DFT results

Compound	Space group	System	Theory	Remark	Result
LaAuSn	P63mc	r2SCAN structure	r²SCAN	its Fermi surface is small, so slight doping could change this greatly	ρλ along the a axis at constant λ 228 ×10⁻¹⁶ Ω m²; product of bulk resistivity and electron mean free path for current along c, with constant mean free path 428 ×10⁻¹⁶ Ω m²; ρλ (constant λ, from direction-averaged σ) 270 ×10⁻¹⁶ Ω m²
oxygen vacancy near the a-Al₂O₃/a-InGaZnO₄ interface	-	0.2 Å into the amorphous InGaZnO4 from interface 1, total charge 0, reaction: the O vacancy + H2 → 2 H on its cations	HISS	one path at one site in one model; not checked against measurements	ΔE = E_final − E_initial 0.39 eV
TlMo6S8	R-3	r2SCAN structure	LAK + Boltzmann transport with a constant mean free path	the same calculation in r2SCAN missed its lab check	ordinary Hall coefficient R0 at 295 K in a weak field parallel to a (negative for electron-like carriers) -8.57 ×10⁻¹⁰ m³/C; RH (ordinary, B → 0, B ∥ c, T = 295 K, negative if electron-like) -4.59 ×10⁻¹⁰ m³/C; ordinary ⟨RH⟩ (295 K, B → 0, orientation average) -7.24 ×10⁻¹⁰ m³/C
neutral In atom interacting with a neutral Tl atom in vacuum	-	most stable electronic state found	scalar-relativistic r²SCAN	-	highest occupied one-electron energy level at an internuclear separation of 0.4 Å -2.97 eV; highest occupied one-electron energy level at an internuclear separation of 0.45 Å -5.23 eV; highest occupied one-electron energy level at an internuclear separation of 0.5 Å -5.97 eV; highest occupied one-electron energy level at an internuclear separation of 0.6 Å -2.51 eV; highest occupied one-electron energy level at an internuclear separation of 0.7 Å -4.04 eV; highest occupied one-electron energy level at an internuclear separation of 0.8 Å -5.33 eV
diamond cubic silicon	-	interstitial Mo atom (Moᵢ), charge +1, spin 1/2, about C3v symmetry, nucleus: Si with 4 Si at 2.35 to 2.46 Å and 1 Mo at 2.72 Å, 2.72 Å from the atom with the most spin, mean of 3 alike	DD-PBE0 on HSE06 geometries	sensitive to the k-mesh; the isotropic part lacks core polarization	Fermi-contact hyperfine coupling a for silicon-29 -6.20 MHz; silicon-29 dipolar hyperfine coupling constant (A∥ − A_iso)/2 -8.42 MHz
gas-phase reaction TeH(SH) → TeH + SH	-	-	a collision-limit estimate on CCSD(T)//PBE0-D3(BJ)	not checked against measurements; spin-orbit coupling is treated only roughly	upper-limit estimate of log10(k∞ / s⁻¹) at T = 200 °C -6.5; upper-limit estimate of log10(k∞ / s⁻¹) at T = 300 °C -2.6; upper-limit estimate of log10(k∞ / s⁻¹) at T = 400 °C 0.2
vitreous Si₂N₂O	-	reaction Si-O + H2O → Si-OH + H-O of one molecule with one Si-O bond, one representative site, d(Si–O) = 1.61 Å, ∠Si–O–Si = 122°, attacked Si bound to 3 O + 1 N, leaving O to 2 Si	r²SCAN+rVV10	a learned potential made the glass	change in zero-point energy on forming the prereaction complex from the gas-phase molecule and the empty glass 0.12 eV
first transition state for Ga–O bond cleavage in Ga(OH)F(H₂O)-OGa(OH)₂(H₂O) (Ga₂O₃ cluster model) by H₃PO₄ in water	-	3 further explicit waters, etchant at 1 mol/L, a path on which the metal first binds the new group; at this point: Ga-O forms and H transfer	B3LYP-D4/C-PCM	-	interatomic distance r(Ga-O) for the bond to the departing group 1.897 Å; magnitude of the unstable-mode frequency 74 cm-1; internuclear distance of the nascent Ga–O bond 2.708 Å; angle θ between the incipient bond and the bond to the leaving group (LG) 80 °
Si₃N₄ (amorphous, surface NH₂: 4.3 nm⁻², surface NH: 4.3 nm⁻²)	-	etch step (*N)2SiF2 + H2O(g) → (*N)SiF2(OH) + *NH (H2O breaking the Si-N back bond; once the site has reacted with 1 HF; the site also has a dative bond to *NH), at the Si that starts bonded to F at 1.64, F at 1.68, N at 1.86, N at 1.96 and N at 1.97 Å, whose 1.96 Å bond breaks, 1.16 nm² cell	r²SCAN+rVV10	one patch of a glass that a learned potential made; one site of one small amorphous model; the saddle covers only a later part of the step; the surface is metastable, as it has a lower form	zero-point energy correction to the barrier relative to the adsorbed reactant -0.02 eV; transition-state ZPVE relative to that of the separated reactants 0.06 eV
oxygen vacancy with incorporated chlorine near the interface of amorphous SiO₂ on amorphous InGaZnO₄, model 2	-	distance from interface 1 into the amorphous InGaZnO₄: 0.5 Å	HSE	one site in one model; includes a wider rearrangement of the stack; a lower structure may be missing; not checked against measurements	energy required to remove the Cl atom to a free atom, with the Fermi level at the VBM of amorphous InGaZnO₄ 1.20 eV; chlorine binding energy (positive when bound, relative to the free atom) for a midgap Fermi level in amorphous InGaZnO₄ 2.51 eV; Eb(Cl) at EF = EC of a-InGaZnO₄ (vs. free Cl atom, Eb > 0 means bound) 3.82 eV
reaction of HF₂⁻ with GeH(GeH₃)₂-H (a germanium cluster model) in water that breaks the Ge–H bond	-	1 further explicit water, etchant at 1 mol/L, direct path with no adduct	ωB97M-V/SMD//B3LYP-D4	this method missed its lab check; with so few waters the separated reactants lie too high, so the etchant seems too reactive	reactant complex (RC) electronic energy relative to infinitely separated reactants -15.7 kJ mol⁻¹; electronic energy of the transition state relative to the separated reactants (Ge-F forms, Ge-H breaks and H transfer) 88.8 kJ/mol; electronic energy of the product complex relative to the isolated reactants -10.3 kJ mol⁻¹
gas-phase ion-pair formation e⁻ + SiEt2Cl → SiEtCl⁻ + C2H5⁺ + e⁻	-	-	B2GP-PLYP-D3(BJ)//ωB97X-D3(BJ)	not checked against measurements	reaction threshold energy from thermochemistry at 0 K 9.46 eV
protonolysis channel of the gas-phase TiI₄ + (CH₃)₂NNH₂ reaction leading to Ti(CH₃N(CH₃)NH)I3 + HI	-	-	transition-state theory with Eckart tunneling on ωB97M-V//ωB97X-D3(BJ)	this method missed its lab check on rates; overstated, as the saddle lies below the reactants	log10 rate constant (cm3 molecule-1 s-1, 100 °C, high-P limit) -14.9; log10 rate constant (cm3 molecule-1 s-1, 200 °C, high-P limit) -15.0; log10 rate constant (cm3 molecule-1 s-1, 300 °C, high-P limit) -15.0; log10 rate constant (cm3 molecule-1 s-1, 400 °C, high-P limit) -15.0
SiH₄* on the Si-terminated hexagonal MoSi₂(10-11) surface	-	-	rev-vdW-DF2	-	ΔZPE_ads 0.02 eV; net charge of the adsorbed species by Bader analysis -0.02 e; work function change upon adsorption at one adsorbate per 1.07 nm² -0.07 eV; highest harmonic wavenumber of the adsorbate 2178 cm-1
bare Cu(111)	-	inhibitor layer of acetic acid (bound by AcOH → C2H3O2* + ½ H2), 1.48 nm² cell	optB88-vdW//r²SCAN+rVV10	r2SCAN+rVV10 missed its lab check on layers' densities and losses	differential reaction energy per molecule between coverages of 0 and 0.7 nm⁻² -0.62 eV; differential reaction energy per molecule between coverages of 0.7 and 1.3 nm⁻² -0.73 eV; differential reaction energy per molecule between coverages of 1.3 and 2 nm⁻² -0.78 eV; differential reaction energy per molecule between coverages of 2 and 2.7 nm⁻² -0.68 eV; differential reaction energy per molecule between coverages of 2.7 and 4 nm⁻² -0.79 eV; differential reaction energy per molecule between coverages of 4 and 4.7 nm⁻² -0.70 eV
monoclinic gallium oxide	-	Ga octahedral site	HSE	-	Ga–O distance (5th to 6th nearest O atoms) 2.08 Å; radial spring constant between gallium and the 5th to 6th closest oxygen atoms 0.8 eV/Å²